Calculated properties

When GdFeSc$_{30}$Te$_{16}$S$_{32}$ (Pmm2) is calculated with hybrid DFT (HSE06), the theoretical band gap is 1.33 eV.
When a LaTh$_{2}$Sc(111) slab (P4/mmm) is calculated with DFT (r2SCAN), the adsorption energy of whole CH4 in r2SCAN is -0.13 eV.
We ran r2SCAN+U+rVV10 on TiSiP$_{2}$TeO$_{12}$ (P-1) and found that its shear modulus is 48 GPa and its Young's modulus is 114 GPa.
We ran DFT (r2SCAN) on α-lead orthovanadate and found that its theoretical band gap is 3.17 eV.